Ag5Se2S (100) (Imm2), 10.9 Å thick layer by HSE06 hybrid DFT → electronic density of states near the Fermi level (within about 0.2 eV) 0.362 states/eV per atom